Relaxed structures from a DFT study of HCOOH adsorbed on Rh(211) precovered with 5.6 Cl per nm²

They can include metastable forms and reference structures, such as a clean host or a free molecule. Learned potentials proposed many of the starting structures, and made any amorphous part.

A slab (CCl6H2O2Rh72), relaxed in rev-vdW-DF2 with the first 36 atoms held:
83
Lattice="10.4379 0 0 -2.0876 10.227 0 0 0 25" pbc="T T F"
Rh 9.394 0.852 6
Rh 7.307 2.557 6
Rh 5.219 4.261 6
Rh 3.131 5.966 6
Rh 1.044 7.67 6
Rh -1.044 9.375 6
Rh 3.479 0 6.778
Rh 1.392 1.704 6.778
Rh -0.696 3.409 6.778
Rh 7.654 5.114 6.778
Rh 5.567 6.818 6.778
Rh 3.479 8.523 6.778
Rh 5.915 0.852 7.556
Rh 3.827 2.557 7.556
Rh 1.74 4.261 7.556
Rh -0.348 5.966 7.556
Rh 8.002 7.67 7.556
Rh 5.915 9.375 7.556
Rh 0 0 8.334
Rh 8.35 1.704 8.334
Rh 6.263 3.409 8.334
Rh 4.175 5.114 8.334
Rh 2.088 6.818 8.334
Rh 0 8.523 8.334
Rh 2.436 0.852 9.112
Rh 0.348 2.557 9.112
Rh 8.698 4.261 9.112
Rh 6.611 5.966 9.112
Rh 4.523 7.67 9.112
Rh 2.436 9.375 9.112
Rh 6.959 0 9.89
Rh 4.871 1.704 9.89
Rh 2.783 3.409 9.89
Rh 0.696 5.114 9.89
Rh -1.392 6.818 9.89
Rh 6.959 8.523 9.89
Rh 9.389 0.84 10.632
Rh 3.124 5.955 10.638
Rh 1.035 7.656 10.639
Rh -1.054 9.367 10.64
Rh 7.282 2.549 10.659
Rh 5.215 4.237 10.671
Rh 9.728 3.391 11.397
Rh 7.646 5.093 11.448
Rh 5.562 6.785 11.414
Rh 3.456 8.519 11.415
Rh 1.372 10.212 11.399
Rh 1.378 1.688 11.456
Rh 5.923 0.842 12.195
Rh 3.811 2.566 12.206
Rh 1.738 4.264 12.206
Rh -0.348 5.979 12.191
Rh 8.007 7.686 12.206
Rh 5.926 9.37 12.189
Rh 8.349 1.696 12.968
Rh 4.171 5.137 13.024
Rh 2.091 6.8 13.001
Rh -0.009 8.509 12.969
Rh 8.334 10.221 12.998
Rh 6.267 3.438 13.108
Rh 2.391 0.829 13.712
Rh 0.354 2.516 13.712
Rh 8.705 4.242 13.703
Rh 6.603 6.01 13.724
Rh 4.484 7.664 13.678
Rh 2.432 9.322 13.7
Rh 4.851 10.225 14.438
Rh 4.834 1.64 14.488
Rh 2.809 3.448 14.453
Rh 0.78 5.146 14.468
Rh -1.373 6.877 14.496
Rh 6.962 8.559 14.498
Cl 6.221 3.241 15.51
H 3.761 5.622 15.59
Cl 3.504 0.046 15.745
Cl -0.601 3.361 15.733
Cl 7.172 6.599 16.052
Cl 0.379 6.793 16.124
Cl 6.311 10.079 16.244
O 2.913 3.598 16.572
O 3.808 5.69 16.597
C 3.357 4.597 17.154
H 3.396 4.628 18.253

A slab (CCl6H2O2Rh72), relaxed in rev-vdW-DF2 with the first 36 atoms held:
83
Lattice="10.4379 0 0 -2.0876 10.227 0 0 0 25" pbc="T T F"
Rh 9.394 0.852 6
Rh 7.307 2.557 6
Rh 5.219 4.261 6
Rh 3.131 5.966 6
Rh 1.044 7.67 6
Rh -1.044 9.375 6
Rh 3.479 0 6.778
Rh 1.392 1.704 6.778
Rh -0.696 3.409 6.778
Rh 7.654 5.114 6.778
Rh 5.567 6.818 6.778
Rh 3.479 8.523 6.778
Rh 5.915 0.852 7.556
Rh 3.827 2.557 7.556
Rh 1.74 4.261 7.556
Rh -0.348 5.966 7.556
Rh 8.002 7.67 7.556
Rh 5.915 9.375 7.556
Rh 0 0 8.334
Rh 8.35 1.704 8.334
Rh 6.263 3.409 8.334
Rh 4.175 5.114 8.334
Rh 2.088 6.818 8.334
Rh 0 8.523 8.334
Rh 2.436 0.852 9.112
Rh 0.348 2.557 9.112
Rh 8.698 4.261 9.112
Rh 6.611 5.966 9.112
Rh 4.523 7.67 9.112
Rh 2.436 9.375 9.112
Rh 6.959 0 9.89
Rh 4.871 1.704 9.89
Rh 2.783 3.409 9.89
Rh 0.696 5.114 9.89
Rh -1.392 6.818 9.89
Rh 6.959 8.523 9.89
Rh 7.297 2.549 10.633
Rh 5.202 4.25 10.644
Rh 3.125 5.95 10.645
Rh 1.038 7.659 10.632
Rh 9.392 0.838 10.652
Rh -1.067 9.363 10.665
Rh 1.391 1.676 11.43
Rh 9.717 3.401 11.429
Rh 7.639 5.106 11.399
Rh 5.551 6.792 11.448
Rh 3.46 8.502 11.449
Rh 1.383 10.21 11.396
Rh 5.921 0.853 12.191
Rh 3.825 2.562 12.207
Rh 1.74 4.258 12.214
Rh -0.345 5.962 12.183
Rh 8.008 7.667 12.215
Rh 5.91 9.393 12.189
Rh 8.339 1.712 12.984
Rh 6.246 3.39 12.977
Rh 4.179 5.115 13.031
Rh 2.092 6.814 12.993
Rh -0.004 8.496 12.985
Rh 0.024 0.019 13.051
Rh 2.438 0.859 13.706
Rh 0.34 2.59 13.713
Rh 8.686 4.209 13.717
Rh 6.591 5.948 13.702
Rh 4.508 7.664 13.729
Rh 2.411 9.324 13.707
Rh 6.986 0.015 14.482
Rh 4.883 1.791 14.473
Rh 2.787 3.443 14.456
Rh 0.737 5.107 14.452
Rh -1.349 6.886 14.482
Rh 6.932 8.486 14.503
Cl 10.311 0.108 15.432
Cl 3.492 0.01 15.723
H 4.277 5.118 15.715
Cl 7.618 5.139 15.716
Cl 6.586 1.724 16.112
Cl 5.049 8.26 16.052
Cl 0.319 6.603 16.198
O 2.802 3.446 16.582
O 4.309 5.139 16.724
C 3.509 4.234 17.223
H 3.507 4.219 18.323

A slab (CCl6H2O2Rh72), relaxed in rev-vdW-DF2 with the first 36 atoms held:
83
Lattice="10.4379 0 0 -2.0876 10.227 0 0 0 25" pbc="T T F"
Rh 9.394 0.852 6
Rh 7.307 2.557 6
Rh 5.219 4.261 6
Rh 3.131 5.966 6
Rh 1.044 7.67 6
Rh -1.044 9.375 6
Rh 3.479 0 6.778
Rh 1.392 1.704 6.778
Rh -0.696 3.409 6.778
Rh 7.654 5.114 6.778
Rh 5.567 6.818 6.778
Rh 3.479 8.523 6.778
Rh 5.915 0.852 7.556
Rh 3.827 2.557 7.556
Rh 1.74 4.261 7.556
Rh -0.348 5.966 7.556
Rh 8.002 7.67 7.556
Rh 5.915 9.375 7.556
Rh 0 0 8.334
Rh 8.35 1.704 8.334
Rh 6.263 3.409 8.334
Rh 4.175 5.114 8.334
Rh 2.088 6.818 8.334
Rh 0 8.523 8.334
Rh 2.436 0.852 9.112
Rh 0.348 2.557 9.112
Rh 8.698 4.261 9.112
Rh 6.611 5.966 9.112
Rh 4.523 7.67 9.112
Rh 2.436 9.375 9.112
Rh 6.959 0 9.89
Rh 4.871 1.704 9.89
Rh 2.783 3.409 9.89
Rh 0.696 5.114 9.89
Rh -1.392 6.818 9.89
Rh 6.959 8.523 9.89
Rh 9.393 0.843 10.634
Rh 3.122 5.957 10.638
Rh 1.04 7.659 10.636
Rh -1.056 9.368 10.641
Rh 7.282 2.552 10.66
Rh 5.213 4.236 10.667
Rh 9.724 3.389 11.398
Rh 5.554 6.797 11.397
Rh 3.47 8.505 11.45
Rh 1.375 10.203 11.399
Rh 1.381 1.693 11.461
Rh 7.639 5.1 11.459
Rh 5.924 0.84 12.197
Rh 3.808 2.562 12.21
Rh 1.727 4.262 12.215
Rh -0.345 5.971 12.181
Rh 8 7.679 12.209
Rh 5.917 9.372 12.182
Rh 8.351 1.699 12.966
Rh 4.166 5.117 12.98
Rh 2.084 6.8 13
Rh -0.005 8.522 12.969
Rh 8.339 10.214 13.012
Rh 6.27 3.432 13.103
Rh 2.394 0.831 13.723
Rh 0.345 2.514 13.729
Rh 8.694 4.269 13.715
Rh 6.63 5.986 13.717
Rh 4.474 7.646 13.723
Rh 2.449 9.327 13.702
Rh 6.968 0.03 14.45
Rh 4.835 1.645 14.496
Rh 2.794 3.434 14.463
Rh 0.767 5.181 14.472
Rh -1.372 6.898 14.464
Rh 7.043 8.583 14.491
Cl 6.188 3.276 15.502
Cl 9.71 3.341 15.719
Cl 5.513 6.763 15.719
Cl 1.49 10.194 15.757
Cl 0.151 6.702 16.222
Cl 6.426 10.112 16.208
H 1.485 1.798 16.315
O 2.903 3.696 16.579
O 1.619 1.96 17.291
C 2.388 3.008 17.465
H 2.551 3.244 18.527

A slab (CCl6H2O2Rh72), relaxed in rev-vdW-DF2 with the first 36 atoms held:
83
Lattice="10.4379 0 0 -2.0876 10.227 0 0 0 25" pbc="T T F"
Rh 9.394 0.852 6
Rh 7.307 2.557 6
Rh 5.219 4.261 6
Rh 3.131 5.966 6
Rh 1.044 7.67 6
Rh -1.044 9.375 6
Rh 3.479 0 6.778
Rh 1.392 1.704 6.778
Rh -0.696 3.409 6.778
Rh 7.654 5.114 6.778
Rh 5.567 6.818 6.778
Rh 3.479 8.523 6.778
Rh 5.915 0.852 7.556
Rh 3.827 2.557 7.556
Rh 1.74 4.261 7.556
Rh -0.348 5.966 7.556
Rh 8.002 7.67 7.556
Rh 5.915 9.375 7.556
Rh 0 0 8.334
Rh 8.35 1.704 8.334
Rh 6.263 3.409 8.334
Rh 4.175 5.114 8.334
Rh 2.088 6.818 8.334
Rh 0 8.523 8.334
Rh 2.436 0.852 9.112
Rh 0.348 2.557 9.112
Rh 8.698 4.261 9.112
Rh 6.611 5.966 9.112
Rh 4.523 7.67 9.112
Rh 2.436 9.375 9.112
Rh 6.959 0 9.89
Rh 4.871 1.704 9.89
Rh 2.783 3.409 9.89
Rh 0.696 5.114 9.89
Rh -1.392 6.818 9.89
Rh 6.959 8.523 9.89
Rh 9.389 0.842 10.642
Rh 7.296 2.549 10.643
Rh 5.216 4.25 10.639
Rh 3.118 5.958 10.643
Rh 1.038 7.654 10.643
Rh -1.054 9.368 10.641
Rh 9.727 3.389 11.401
Rh 5.551 6.795 11.406
Rh 1.375 10.205 11.401
Rh 1.378 1.688 11.459
Rh 7.646 5.103 11.454
Rh 3.47 8.506 11.463
Rh 5.91 0.856 12.205
Rh 3.828 2.558 12.188
Rh 1.733 4.257 12.217
Rh -0.344 5.955 12.214
Rh 7.988 7.681 12.217
Rh 5.93 9.361 12.214
Rh 8.34 1.694 12.974
Rh 6.256 3.396 13.013
Rh 4.166 5.108 12.975
Rh 2.085 6.816 13.037
Rh -0.004 8.512 12.976
Rh 8.348 10.221 13.009
Rh 2.39 0.834 13.724
Rh 0.35 2.528 13.732
Rh 8.667 4.249 13.721
Rh 6.6 5.919 13.723
Rh 4.498 7.642 13.734
Rh 2.437 9.346 13.713
Rh 6.932 0.045 14.44
Rh -1.344 6.796 14.437
Rh 4.956 1.748 14.487
Rh 2.779 3.438 14.452
Rh 0.756 5.202 14.48
Rh 7.065 8.657 14.59
H 2.3 7.209 15.605
Cl 9.521 3.159 15.668
Cl 5.445 6.612 15.695
Cl 1.353 10.152 15.702
Cl 4.287 3.247 16.224
Cl 8.753 8.054 16.313
Cl 6.085 10.087 16.343
O 1.078 5.39 16.592
O 2.38 7.252 16.61
C 1.73 6.267 17.168
H 1.807 6.271 18.266

A slab (CCl6H2O2Rh72), relaxed in rev-vdW-DF2 with the first 36 atoms held:
83
Lattice="10.4379 0 0 -2.0876 10.227 0 0 0 25" pbc="T T F"
Rh 9.394 0.852 6
Rh 7.307 2.557 6
Rh 5.219 4.261 6
Rh 3.131 5.966 6
Rh 1.044 7.67 6
Rh -1.044 9.375 6
Rh 3.479 0 6.778
Rh 1.392 1.704 6.778
Rh -0.696 3.409 6.778
Rh 7.654 5.114 6.778
Rh 5.567 6.818 6.778
Rh 3.479 8.523 6.778
Rh 5.915 0.852 7.556
Rh 3.827 2.557 7.556
Rh 1.74 4.261 7.556
Rh -0.348 5.966 7.556
Rh 8.002 7.67 7.556
Rh 5.915 9.375 7.556
Rh 0 0 8.334
Rh 8.35 1.704 8.334
Rh 6.263 3.409 8.334
Rh 4.175 5.114 8.334
Rh 2.088 6.818 8.334
Rh 0 8.523 8.334
Rh 2.436 0.852 9.112
Rh 0.348 2.557 9.112
Rh 8.698 4.261 9.112
Rh 6.611 5.966 9.112
Rh 4.523 7.67 9.112
Rh 2.436 9.375 9.112
Rh 6.959 0 9.89
Rh 4.871 1.704 9.89
Rh 2.783 3.409 9.89
Rh 0.696 5.114 9.89
Rh -1.392 6.818 9.89
Rh 6.959 8.523 9.89
Rh 7.297 2.549 10.635
Rh 5.207 4.251 10.647
Rh 3.122 5.953 10.647
Rh 1.041 7.658 10.632
Rh 9.394 0.828 10.664
Rh -1.07 9.364 10.659
Rh 9.732 3.388 11.4
Rh 7.658 5.091 11.42
Rh 5.538 6.802 11.414
Rh 3.463 8.511 11.442
Rh 1.376 10.208 11.398
Rh 1.379 1.687 11.463
Rh 5.918 0.855 12.192
Rh 3.828 2.564 12.209
Rh 1.742 4.268 12.215
Rh -0.348 5.963 12.181
Rh 8.003 7.674 12.21
Rh 5.904 9.387 12.19
Rh 8.33 1.701 12.973
Rh 6.25 3.406 13.005
Rh 4.188 5.119 13.027
Rh 2.081 6.803 13.007
Rh 0.001 8.509 12.964
Rh 0.018 0.023 13.088
Rh 2.449 0.868 13.714
Rh 0.351 2.566 13.715
Rh 8.637 4.241 13.718
Rh 6.629 5.942 13.672
Rh 4.5 7.65 13.723
Rh 2.411 9.319 13.704
Rh 9.02 6.838 14.449
Rh 6.988 0.002 14.483
Rh 4.894 1.796 14.474
Rh 2.821 3.463 14.459
Rh 0.758 5.176 14.475
Rh 6.896 8.402 14.51
Cl 8.315 10.038 15.482
H 4.678 4.873 15.612
Cl 3.501 0.014 15.725
Cl 9.744 3.388 15.714
Cl 4.983 8.244 16.049
Cl 6.592 1.703 16.12
Cl 0.158 6.73 16.188
O 2.903 3.582 16.577
O 4.739 4.922 16.62
C 3.778 4.227 17.169
H 3.8 4.253 18.269
